At the DFT-LDA level, substitutional indium on the aluminum site in MnAl12 (Im-3, #204) (site fraction 1/24) shows a DOS within ~0.4 eV of E_F of 0.315 states/eV per atom.

According to HSE06 hybrid DFT, a neutral vacancy on the yttrium sublattice (next to 3 Hf, 12 Ni and 1 Y) in Y3HfNi8 (R3m, #160) (36-atom supercell) has a DOS within ~0.4 eV of E_F of 0.475 states/eV per atom.